According to r²SCAN+SOC, TiAuIn2 in P4/mmm has a DOS within ~0.4 eV of EF of 0.525 states/eV per atom.
At the PET-OMat-S (machine-learned potential) level, a neutral Na vacancy defect in NaBa3IrO6 in R-3c (supercell size: 44 atoms, reference: pure elements) shows an energy of formation of 2.25 eV.
At the PBEsol level, Sc3Ag3Te2Se4 in C2/m shows an incompressibility of 69 GPa.
At the r²SCAN+rVV10 level, the (11-20) surface of NiAgCu5 in R3m (3.9 Å film) shows a maximum spin magnetic moment on a single atom of 0.776 μ_B.